ordered Rb0.5Li0.5F in Cmce
functional: PBE
heat of formation: -2.80 eV/atom

α-quartz GeO2 in P3_121
functional: r2SCAN+rVV10
heat of formation: -1.80 eV/atom
experiment: formation enthalpy = -132.3 kcal/mol (hexagonal, α-quartz type, 298 K)

KBCl4 in Cc
functional: PBE
heat of formation: -1.38 eV/atom

CrOTe2Y in C2/m
functional: r2SCAN
heat of formation: -1.74 eV/atom